Calculated properties

* Cu2PS4 (space group I-42m): r²SCAN magnetic moment 0.12 μB/atom
* trivanadium silicide (space group P4_2/n): r²SCAN magnetic moment 0.00 μB/atom
* ZnGaPS (space group R3m): r²SCAN+rVV10 magnetic moment 0.00 μB/atom
* KCu4S4 (space group P-3m1): r²SCAN magnetic moment 0.00 μB/atom
* Ca11Sn(O2)6F12 (space group P1): r²SCAN magnetic moment 0.00 μB/atom
* Gd7Sc8OsO16 (space group R3m): r²SCAN (remark: the magnetic order is undecided) magnetic moment 0.00 μB/atom
* Rb24CaCd7I40 (space group I-4m2): HSEsol magnetic moment 0.00 μB/atom
* CuZnF5 (space group P21/c): r²SCAN magnetic moment 0.00 μB/atom
* Ba3(PSe4)(PO4) (space group P-1): r²SCAN+rVV10 magnetic moment 0.00 μB/atom
* Hg3In2Se5S (space group R3): r²SCAN+rVV10 magnetic moment 0.00 μB/atom
* CuGaSiSe4 (space group I-4): r²SCAN+rVV10 magnetic moment 0.00 μB/atom
* TiRuGe (space group Ima2): r²SCAN magnetic moment 0.00 μB/atom
* tellurium (space group I4/mmm): r²SCAN+D4 magnetic moment 0.00 μB/atom
* BiSc2O2 (space group I4/mmm): GGA-PBEsol magnetic moment 0.00 μB/atom
* Zn26GeS27 (space group F-43m): r²SCANh magnetic moment 0.00 μB/atom
* ScCrB4 (space group Pbam): r²SCAN magnetic moment 0.00 μB/atom